1. 2H-MoSe$_2$ [P6$_3$/mmc], Gd on the Mo site: HSE (remark: the carriers may be the host's own; not checked against measurements; 4f levels left out) (0/−) CTL above the VBM 0.29 eV, (0/−) CTL below the CBM 1.13 eV, (−/2−) CTL above the VBM 0.75 eV, (−/2−) CTL below the CBM 0.66 eV
2. low quartz (SiO$_2$), Mg on the Si site complexed with Ga on the Si site, ground-state configuration in each charge state: DD-r2SCAN (remark: not checked against measurements) (0/−) CTL above the VBM 4.29 eV
3. interstitial O in amorphous InGaZnO4 of low density (5.24 g/cm³), at a site where it rests at charge 0 as a peroxide ion, with O bonded to Ga at 1.99 Å, In at 2.21 Å, and O bonded to Zn at 2.07 Å, In at 2.25 Å, Zn at 2.29 Å: HSE (remark: a learned potential made the glass; not checked against measurements, and a related check on crystals missed; a single hole may be bound too weakly; one site in one model; includes a lasting rearrangement of the glass; a lower form of another sort isn't counted) (−/2−) CTL above the VBM 0.50 eV
4. AlN, Ta on the Al site, net magnetization 1 μB (q = +1), 2 μB (q = 0): r²SCAN (remark: this method missed its lab check) (+/0) CTL above the VBM 3.50 eV, (+/0) CTL below the CBM 1.41 eV